First-principles data

Mo(110) surface with a 1/2 ML (2×1) oxygen overlayer in threefold sites, surface Mo atom (bonded to O, H and 10 Mo, and to F of the adsorbate; 1.2 Å below the adsorbate-free surface's top heavy atom) beside reacted HF (split into F (on Mo) and H (on Mo)), 0.89 nm⁻² coverage / r2SCAN on r2SCAN+rVV10 geometries (remark: other products may be lower) / atoms-in-molecules (AIM) charge on Mo in the ground state: 0.65 e / final-state Bader charge of Mo, including the core-hole charge: 0.21 e
Mo_i in a-SiN:H ([H] = 20 at.%), charge state 0, averaged over the lowest-energy site in each cell / r²SCAN (remark: the glass is a bond-switching model) / Bader charge of Mo: 1.21 e / total magnetization: 1.5 Bohr magnetons
Mo_Ta in a-Ru₃₇Ta₃₇N₂₆, arithmetic mean over sites / r²SCAN (remark: a learned potential made the glass) / Bader charge of Mo: 1.10 e / Bader atomic volume of Mo: 13.8 Å³ / atomic magnetic moment of Mo: 0.0 Bohr magnetons / nearest-neighbour distance from Mo: 2.05 Å
dehydrated amorphous SiO₂ with strained, exposed Si sites and 1.4 free OH/nm², Mo atom (in Cl4MoO; bonded to O and 4 Cl, and to O of the surface) of reacted MoOCl4 (inserted into a surface Si-O bond), 0.69 nm⁻² coverage / r2SCAN on r2SCAN+rVV10 geometries (remark: one small patch, and a learned potential made the glass; the surface is metastable, as it has a lower form; other products may be lower; less sure, as electrons probably drifted into a level that the hole pulls down) / final-state Bader charge of Mo, including the core-hole charge: 2.12 e / adsorbate Bader electron gain in the core-hole state (overstates charge transfer): 0.46
Mo single atom on defective free-standing 1H-WSe₂ monolayer with a four-atom vacancy (1 W + 3 neighbouring Se) cut from the upper side, relaxed adsorption geometry, approach from above / r2SCAN+rVV10 / Bader charge of Mo: 0.76 e / m_Hirshfeld(Mo): 0.00 Bohr magnetons / total magnetization: 0 Bohr magnetons / nearest-neighbour Mo–Se distance: 2.50 Å / nearest-neighbour Mo–W distance: 2.64 Å
InP(110) (clean surface), Mo atom (in ClMoO2; bonded to 2 O and Cl, and to P of the surface) of the adsorbed product of the step MoO2Cl2 → MoO2Cl* + Cl*, 0.68 nm⁻² coverage / r2SCAN on r2SCAN+rVV10 geometries (remark: the product may have lower forms; less sure, as electrons probably drifted into a level that the hole pulls down) / final-state Bader charge of Mo, including the core-hole charge: 1.72 e / adsorbate Bader electron gain in the core-hole state (overstates charge transfer): 0.95
TaC (space group Fm-3m), Mo migration by the vacancy mechanism, on Ta's site, paired with a vacancy of Ta / r²SCAN / molybdenum Bader net charge in the minimum-energy state: 1.34 e / Mo magnetic moment in the lowest-energy configuration: 0.0 Bohr magnetons / ΔV_rel (ground state): -3.4 Å³ / shortest Mo–C interatomic distance in the most stable configuration: 2.19 Å
clean NiSi(010) (Pnma setting, b the shortest axis), Mo atom (in F5Mo; bonded to 5 F, and to Si and Ni of the surface) of reacted MoF6 (split into F4Mo (on Ni and Si) and 2 × F (on Si)), 0.89 nm⁻² coverage / r2SCAN on r2SCAN+rVV10 geometries (remark: the thin slab distorts; the surface is metastable, as it has a lower form; other products may be lower) / atoms-in-molecules (AIM) charge on Mo in the ground state: 1.93 e / final-state Bader charge of Mo, including the core-hole charge: 1.53 e / adsorbate Bader electron gain in the core-hole state (overstates charge transfer): 1.28
CuAl2 (space group I4/mcm), Mo migration by the vacancy mechanism, on Al's site, paired with a vacancy of Al / r²SCAN / molybdenum Bader net charge in the minimum-energy state: -0.13 e / Mo magnetic moment in the lowest-energy configuration: 0.94 Bohr magnetons / ΔV_rel (ground state): -13.6 Å³ / shortest Mo–Al interatomic distance in the most stable configuration: 2.77 Å / shortest Mo–Cu interatomic distance in the most stable configuration: 3.18 Å
bare monoclinic-phase HfO₂ (001) substrate, Mo atom (bonded to 2 O and 2 Cl, and to 2 O of the surface) of intact adsorbed MoO2Cl2, 0.95 nm⁻² coverage / r2SCAN on r2SCAN+rVV10 geometries (remark: the surface is metastable, as it has a lower form; partly dissociated, with a bond stretched by over 18%; at best metastable, as a reacted form is lower; a bond of the surface opens) / atoms-in-molecules (AIM) charge on Mo in the ground state: 2.65 e
Pt(111) (clean surface), Mo atom (in C5MoO5; bonded to 5 C, and to 2 Pt of the surface) of the adsorbed product of the step Mo(CO)6 → Mo(CO)5* + CO*, 0.94 nm⁻² coverage / r2SCAN on r2SCAN+rVV10 geometries (remark: the program warned about the relaxation's electronic state; the product may have lower forms) / atoms-in-molecules (AIM) charge on Mo in the ground state: 1.42 e / final-state Bader charge of Mo, including the core-hole charge: 1.02 e / adsorbate Bader electron gain in the core-hole state (overstates charge transfer): 1.04
Mo atom inserted into amorphous Nb₂O₅, charge state +3, averaged over the lowest-energy site in each cell / r²SCAN (remark: a learned potential made the glass) / Bader charge of Mo: 2.15 e / total magnetization: 2 Bohr magnetons
bare TiN(100), Mo atom (bonded to 6 F, and to N of the surface) of intact adsorbed MoF6, coverage 0.86 per nm² / r2SCAN on r2SCAN+rVV10 geometries / atoms-in-molecules (AIM) charge on Mo in the ground state: 2.31 e / final-state Bader charge of Mo, including the core-hole charge: 1.95 e / adsorbate Bader electron gain in the core-hole state (overstates charge transfer): 1.15
one Mo atom on unsupported monolayer hexagonal BN containing a Stone-Wales defect, as adsorbed, bottom-side approach / r2SCAN+rVV10 (remark: the atom heals the defect) / Bader charge of Mo: 0.52 e / m_Hirshfeld(Mo): 0.00 Bohr magnetons / total magnetization: 0 Bohr magnetons / nearest-neighbour Mo–N distance: 1.96 Å / nearest-neighbour Mo–B distance: 2.02 Å
bare NiAl(110), Mo atom (bonded to 2 O and 2 Cl, and to Ni of the surface) of intact adsorbed MoO2Cl2, coverage 1.08 per nm² / r2SCAN on r2SCAN+rVV10 geometries / atoms-in-molecules (AIM) charge on Mo in the ground state: 1.75 e / final-state Bader charge of Mo, including the core-hole charge: 1.31 e / adsorbate Bader electron gain in the core-hole state (overstates charge transfer): 1.22